Simulation summary

crystal  symmetry  system  method  remark  result
MnFe$_3$Ni (1 1 0)  I4mm  5.9 Å film  DFT-PBEsol  doubtful  surface energy 2.56 J/m²
BaNiZnAs$_2$ (1 0 0)  I$\bar{4}$m2  8.2 Å film  DFT-r2SCAN  -  work function 3.86 eV
NbSnSe4  C2/m  sheet, 1 layer  DFT-r2SCAN  -  density of states within about 0.2 eV of the Fermi level 0.437 states/eV per atom
HfPd$_{14}$Al  P4/mmm  neutral V$_{Pd}$ (site 2 of 5), 32-atom cell  HSEsol  -  density of states within about 0.4 eV of the Fermi level 0.676 states/eV per atom
CrPd$_3$  Fmmm  -  DFT-r2SCAN  -  density of states within about 0.4 eV of the Fermi level 1.096 states/eV per atom; largest spin moment on one atom 3.509 μB
MgAg$_2$GeS$_4$  Pmn2$_1$  Sn$_{Ge}$, 1 in 4  DFT-r2SCAN  -  theoretical widest gap near the Fermi level 1.421 eV; theoretical gap between filled and empty levels 1.421 eV
InGa$_5$TeSe$_5$  Cm  -  r2SCAN+rVV10  -  hole mass (harmonic mean over directions) 0.288 m_e
copper(I) tetracyanoborate (CuBC$_4$N$_4$)  P$\bar{4}$3m  Mn$_{Cu}$, 1 in 4  DFT-r2SCAN  doubtful: the run may have ended in a false, metastable or unconverged electronic or spin state  substitution energy 0.01 eV
CaZrCu2  P4/mmm  -  DFT (LDA)  -  density of states within about 0.4 eV of the Fermi level 0.815 states/eV per atom
MgLaCu$_2$  -  thin film exposing the (10$\bar{1}$0) face, about 8 Å thick  DFT-HSE06  -  theoretical band gap 0.00 eV
LaAgOSe  P4/nmm  -  DFT-r2SCAN  -  volume 20.1 Å³ per atom
NbCrS$_5$  P2$_1$/m  two-dimensional (2D) nanosheet, 2 layers  rVV10  -  density of states within about 0.2 eV of the Fermi level 0.329 states/eV per atom; spin polarisation near the Fermi level 66.73 %; largest spin moment on one atom 2.447 μB
TlHfSe$_2$Cl (0 0 1)  P2$_1$/m  8.5 Å film  DFT-HSE06  -  mean distance to the nearest neighbour 2.629 Å; distance between the film's outermost nuclei 7.307 Å; shortest distance between two atoms 2.350 Å
RaZnPF (1 0 1)  P4/nmm  7.6 Å film  DFT-PBEsol  -  theoretical smallest direct gap 1.135 eV
YGaI  P$\bar{3}$m1  two-dimensional (2D) nanosheet, 1 layer  rSCAN  -  theoretical band gap 0.00 eV
CdSnO$_2$  Pmm2  neutral Cd$_{Sn}$ (site 1 of 2), 24-atom cell  revPBE0  doubtful: a label or description may not fit the structure that was computed  theoretical gap between filled and empty levels 1.472 eV
SrYCuS3  P21/m  (010) surface, 3.9 Å film  r2SCAN+D3(BJ)  -  electron affinity 2.67 eV
AuBi$_2$Sb (10$\bar{1}$0)  R$\bar{3}$m  6.2 Å film  DFT-r2SCAN  -  work function 4.46 eV
Cs2NaTiCl6  -  (110) film, about 11 Å thick, with I for the outermost Cl  DFT-r2SCAN  -  electron affinity 4.58 eV
PdAu$_2$In$_6$ (0 0 1)  Immm  20.6 Å film  DFT-r2SCAN  -  density of states within about 0.2 eV of the Fermi level 0.401 states/eV per atom
ZnPo  F-43m  neutral Po vacancy, 32-atom cell, Po-rich  r2SCAN+D3(BJ)-ATM  -  defect formation energy 3.16 eV
gallium antimonide (GaSb)  R$\bar{3}$m  neutral V$_{Ga}$, 28-atom cell, Ga-rich  DFT-HSE06  doubtful: it includes the strain energy of another functional's geometry  defect formation energy 2.13 eV
Ti$_3$ZnN  Cmcm  P$_{N}$, 1 in 6  MS1  -  density of states within about 0.4 eV of the Fermi level 0.649 states/eV per atom
lead hafnate (PbHfO$_3$)  P2$_1$/m  (0 1 0) facet, 10.3 Å film  PET-MAD-S 1.6 (machine-learned potential)  -  surface energy 0.86 J/m²